Calculated properties

## TlSrIO6 (space group P312, No. 149)
r2SCAN meta-GGA results
distance to the next valence band: 0.00 eV